First-principles data

WC run on VIr (space group Pm-3m, no. 221) finished: density of states within about 0.2 eV of the Fermi level = 1.567 states/eV per atom, mean Fermi velocity = 3.051 10⁵ m/s, spin polarisation near the Fermi level = 32.23 %, largest spin moment on one atom = 1.050 μB
HISS+SOC run on HfPd2Sn (space group Fm-3m), on the lattice of LiPd2Sn finished: density of states within about 0.2 eV of the Fermi level = 0.254 states/eV per atom, mean Fermi velocity = 6.998 10⁵ m/s